Simulation summary

antipolar o-Hf₀.₅Zr₀.₅O₂ (011) film (Pbca, freestanding, 8 cation layers thick), indexed on a 10.0 × 5.2 × 5.1 Å cell, Hf and Zr in alternate planes, with 3 H2O taken up on each face per 73 Å² cell by r2SCAN+rVV10 (remark: not checked against measurements) => longitudinal surface stress along the 7.29 Å edge of the surface cell (negative if compressive) 2.08 N/m, surface stress component perpendicular to the 7.29 Å axis (positive in tension) -0.71 N/m, shear surface stress abs(f12) (axis 1 along the 7.29 Å lattice vector) 0.36 N/m